Within r2SCAN+rVV10, the band of the Si-H stretch of SiH2 bonded to Ge and Si (2 modes per cell) at the reacting site after the step Si2H6(g) → Si2H5* + H* (at two bonded surface atoms (bare Ge and bare Ge)) on otherwise H-saturated Si(110) surface (1.3 nm² surface cell) (remark: the product may have lower forms) is found to have a harmonic wavenumber (intensity-weighted mean) of 2176 cm-1, an anharmonic wavenumber (Morse estimate) of 2098 cm-1 and a harmonic wavenumber with D in place of H of 1564 cm-1. Within PBEsol at r2SCAN's lattice, interstitial O in α-quartz SiO2 (P3221) (charge 0, C1 symmetry, local vibrational mode: the 2nd highest of 2, mainly a stretch of Si-O, in a phonon gap) (remark: its lab check passed, but had no case like this; may lie within the host's longitudinal optical band) is found to have a harmonic wavenumber of 874 cm-1.